First-principles data

When Bi5 Fe1 O15 Ti3 (space group #4) is calculated with r2SCAN+U, the NN Ti–O separation is 1.76 Å, the NN Fe–O separation is 1.94 Å and the NN Bi–O separation is 2.18 Å.
We ran r²SCAN on In1 O1 Sc2 Zr1 (space group #123) and found that its imaginary part of the interband dielectric function at 3 eV is 11 and its imaginary part of the interband dielectric function at 5 eV is 6.2.